DFT results

wolframite InTaO4 [P2/c], -1% biaxial strain in the (010) plane; PBEsol; onset of strong absorption (10 per μm): 4.147 eV; reflectance at 589 nm: 16.36 %; refractive index at 589 nm: 2.359; extinction coefficient at 589 nm: 0.000; refractive index at 193 nm: 1.976; extinction coefficient at 193 nm: 1.563
CuAu-type copper indium sulfide, +1.6% biaxial strain in the (001) plane, other dimensions held; PBE0; onset of strong absorption (10 per μm): 2.366 eV; reflectance at 589 nm: 22.73 %; refractive index at 589 nm: 2.768; extinction coefficient at 589 nm: 0.362; refractive index at 193 nm: 2.369; extinction coefficient at 193 nm: 1.426; vs observed: unstrained CuInS2 (chalcopyrite, I-42d): refractive index 2.6